First-principles data

Pt2Cu2Ga [R-3m] was studied in PET-OMat-S (machine-learned potential) (remark: without LO-TO splitting), where its highest-frequency Γ mode without LO–TO splitting equals 227 cm^-1.
Cu2BiSbS2Cl4 [Amm2] was studied in PET-MAD-S 1.6 (machine-learned potential) (remark: without LO-TO splitting), where its highest-frequency Γ mode without LO–TO splitting equals 306 cm^-1.